{"formula": "Cr4Be3", "sg": "P6/mmm", "xc": "PBE", "net magnetic moment μ [Bohr magnetons per atom]": 0.00}
{"formula": "GdCu2Si2", "sg": "I4/mmm", "xc": "r2SCAN+rVV10", "net magnetic moment μ [Bohr magnetons per atom]": 0.00}
{"formula": "BaCdAs", "sg": "Cmc21", "xc": "r²SCAN", "net magnetic moment μ [Bohr magnetons per atom]": 0.00}
{"formula": "Na3GaH6", "sg": "Cc", "xc": "r²SCAN", "net magnetic moment μ [Bohr magnetons per atom]": 0.00}
{"formula": "CrNiGe", "sg": "Pnma", "xc": "r²SCAN", "net magnetic moment μ [Bohr magnetons per atom]": 0.00}
{"formula": "Ba2OI2", "sg": "Ibam", "xc": "r2SCAN+rVV10", "net magnetic moment μ [Bohr magnetons per atom]": 0.00}
{"formula": "Ba4Cr2WMoO12", "sg": "R-3m", "xc": "r2SCAN+U", "net magnetic moment μ [Bohr magnetons per atom]": 0.00}
{"formula": "BaEr2Se4", "sg": "Pnma", "xc": "HSEsol", "remark": "4f moments left out", "net magnetic moment μ [Bohr magnetons per atom]": 0.00}
{"formula": "CeOsB4", "sg": "Cmmm", "xc": "r²SCAN", "net magnetic moment μ [Bohr magnetons per atom]": 0.00}
{"formula": "Ca2Cu2In", "sg": "P4/mbm", "xc": "PBE", "net magnetic moment μ [Bohr magnetons per atom]": 0.00}
{"formula": "NaH4BO4", "sg": "P21", "xc": "r2SCAN+rVV10", "net magnetic moment μ [Bohr magnetons per atom]": 0.00}
{"formula": "Ni4Be4P", "sg": "P6_3/mmc", "xc": "r²SCAN", "net magnetic moment μ [Bohr magnetons per atom]": 0.00}
{"formula": "HfBe2C2", "sg": "P-3m1", "xc": "HSE06", "net magnetic moment μ [Bohr magnetons per atom]": 0.00}
{"formula": "K2Ba2V3F12", "sg": "R-3", "xc": "r2SCAN+U", "remark": "the magnetic order is undecided", "net magnetic moment μ [Bohr magnetons per atom]": 0.16}
{"formula": "Mg2OsH6", "sg": "Fm-3m", "xc": "PBE", "net magnetic moment μ [Bohr magnetons per atom]": 0.00}
{"formula": "YGa6", "sg": "P4/nbm", "xc": "PBE", "net magnetic moment μ [Bohr magnetons per atom]": 0.00}
{"formula": "Pt2CuZn", "sg": "I4/mmm", "xc": "r²SCAN", "net magnetic moment μ [Bohr magnetons per atom]": 0.00}
{"formula": "lead scandium tantalate", "sg": "R3", "xc": "r²SCAN", "net magnetic moment μ [Bohr magnetons per atom]": 0.00}
{"formula": "Tl2PtSe2", "sg": "Cmmm", "xc": "r2SCAN+rVV10", "net magnetic moment μ [Bohr magnetons per atom]": 0.00}
{"formula": "sodium europium molybdate", "sg": "I-4m2", "xc": "r²SCAN", "net magnetic moment μ [Bohr magnetons per atom]": 0.00}
{"formula": "MgTi3Ru2Pt2", "sg": "P4/nmm", "xc": "PBE", "net magnetic moment μ [Bohr magnetons per atom]": 0.00}
{"formula": "Hg(CN)2", "sg": "I-42d", "xc": "r2SCAN+rVV10", "net magnetic moment μ [Bohr magnetons per atom]": 0.00}
{"formula": "V5RuGa2", "sg": "P-4m2", "xc": "PBEsol", "net magnetic moment μ [Bohr magnetons per atom]": 0.00}
{"formula": "CoGeN2", "sg": "Pna2_1", "xc": "r²SCAN", "net magnetic moment μ [Bohr magnetons per atom]": 0.00}
{"formula": "Mn3Cl8", "sg": "C2/m", "xc": "r2SCAN+U", "net magnetic moment μ [Bohr magnetons per atom]": 0.00}
{"formula": "Bi2PtO4", "sg": "C2/c", "xc": "r2SCAN+rVV10", "net magnetic moment μ [Bohr magnetons per atom]": 0.00}
{"formula": "Mg3MnO4", "sg": "Pmn2_1", "xc": "r2SCAN+rVV10", "net magnetic moment μ [Bohr magnetons per atom]": 0.00}
{"formula": "KBiHfS4", "sg": "Pmm2", "xc": "r2SCAN+rVV10", "net magnetic moment μ [Bohr magnetons per atom]": 0.00}
{"formula": "Li2CoMnO4", "sg": "P2/c", "xc": "r2SCAN+U", "net magnetic moment μ [Bohr magnetons per atom]": 0.00}
{"formula": "GdScTa2B6", "sg": "Pmn2_1", "xc": "r²SCAN", "net magnetic moment μ [Bohr magnetons per atom]": 0.74}
{"formula": "CsCoI3", "sg": "P63/mmc", "xc": "PBE", "net magnetic moment μ [Bohr magnetons per atom]": 0.00}
{"formula": "GeSi", "sg": "R-3m", "xc": "r²SCAN", "net magnetic moment μ [Bohr magnetons per atom]": 0.00}